| Compound | Case | Method | Remark | Work function of the adsorbate-covered surface [eV] |
|---|---|---|---|---|
| clean Ir(111) surface | adsorbed atomic Br, surface concentration Γ = 0.98 nm⁻² | r²SCAN on r²SCAN+rVV10 geometries | - | 5.29 |
| clean Ru(0001) surface | reacted ZnMe2 (split into CH3Zn (on Ru) and CH3 (on Ru)), surface concentration Γ = 0.99 nm⁻² | r²SCAN on r²SCAN+rVV10 geometries | other products may be lower | 4.82 |
| clean Rh(111) surface | adsorbed atomic N, surface concentration Γ = 1.01 nm⁻² | r²SCAN on r²SCAN+rVV10 geometries | - | 5.23 |
| NiAl(110) (clean surface) | intact adsorbed benzotriazole, surface concentration Γ = 1.08 nm⁻² | r²SCAN on r²SCAN+rVV10 geometries | - | 3.15 |
| clean Mo(110) surface | intact adsorbed NH2, surface concentration Γ = 0.89 nm⁻² | r²SCAN on r²SCAN+rVV10 geometries | - | 4.30 |
| clean Cu(111) surface | reacted SiH3Cl (split into ClH2Si (on Cu) and H (on Cu)), surface concentration Γ = 1.14 nm⁻² | r²SCAN on r²SCAN+rVV10 geometries | other products may be lower | 4.84 |
| clean Co(0001) surface | reacted F2 (split into 2 × F (on Co)), surface concentration Γ = 1.19 nm⁻² | r²SCAN on r²SCAN+rVV10 geometries | other products may be lower | 5.28 |
| clean NiSi(010) surface (indexed in Pnma with b as the shortest axis) | reacted AlMe2Cl (split into CH3AlCl (on Ni and Si) and CH3 (on Si)), surface concentration Γ = 0.89 nm⁻² | r²SCAN on r²SCAN+rVV10 geometries | the thin slab distorts; the surface is metastable, as it has a lower form; other products may be lower | 4.63 |
| bare RuAl(110) | intact adsorbed Ru(EtCp)2, coverage 1.00 per nm² | r²SCAN on r²SCAN+rVV10 geometries | partly dissociated, with a bond stretched by over 18%; at best metastable, as a reacted form is lower | 3.16 |
| TiN(100) (clean surface) | reacted SiMe3Cl (split into C3H9Si (on N and Ti) and Cl (on Ti)), surface concentration Γ = 0.86 nm⁻² | r²SCAN on r²SCAN+rVV10 geometries | other products may be lower | 3.18 |
| clean Al(111) surface | reacted HBr (split into Br (on Al) and H (on Al)), surface concentration Γ = 0.91 nm⁻² | r²SCAN on r²SCAN+rVV10 geometries | other products may be lower | 4.77 |
| pristine (001) facet of C54-type TiSi2 | intact adsorbed GaEt3, surface concentration Γ = 0.64 nm⁻² | r²SCAN on r²SCAN+rVV10 geometries | the thin slab distorts; the surface is metastable, as it has a lower form; at best metastable, as a reacted form is lower | 3.59 |
| adsorbate-free (111) surface of CoSi2 with Si/Co/Si as its top three atomic layers | intact adsorbed SOCl2, surface concentration Γ = 0.91 nm⁻² | r²SCAN on r²SCAN+rVV10 geometries | at best metastable, as a reacted form is lower | 5.64 |